Compound; Space group; Theory; Energy of mixing from AuCuIn2Te4 and AuAgIn2Te4 in the I-42m structure [meV/atom]
orthorhombic Au2CuAgIn4Te8; Amm2, #38; DFT-r2SCAN; 2.503